Computed values

We ran RPBE//r2SCAN+rVV10 on the etch step (*Si)2(*SiH)SiF + HF(g) → (*Si)2SiF2 + *SiH2 (HF breaking the Si-Si dimer bond; doped with As; As in place of a subsurface Si, two bonds from the site) on H/Si(100)-(2×1) with H-Si-Si-H dimers (1.18 nm² cell) (remark: not checked against measurements; a state is metallic, and so sensitive to the k-mesh) and found that its adsorption energy before reaction (negative if bound) is -0.07 eV.
We ran ωB97M-V//r2SCAN+rVV10 on the reaction O-Hf(MeCp)2(OMe)* + H2O → O-Hf(MeCp)(OH)(OMe)* + MeCpH (co-reactant's ligand exchange; following O-H* + Hf(MeCp)2Me(OMe) → O-Hf(MeCp)2(OMe)* + CH4; the grafted Hf is bonded to one O of the surface) on α-cristobalite SiO2(101) with 4.9 single Si-OH groups per nm² (1.63 nm² cell) (remark: not checked against measurements) and found that its adsorption energy before reaction (negative if bound) is -0.68 eV, its reaction energy (from the separated reactants to the separated products) is 0.47 eV, its reaction energy (from the separated reactants to the separated products, at the best site found) is 0.07 eV, its reaction energy (from the separated reactants to the adsorbed products, before desorption) is -0.21 eV and its desorption energy of the gaseous product is 0.68 eV.